TaCl₅/NiAl(110), clean surface, non-dissociative adsorption, θ = 1.08 nm⁻²; rev-vdW-DF2; shortest bond length between an Ta atom of the adsorbate and an Ni atom of the surface: 2.44 Å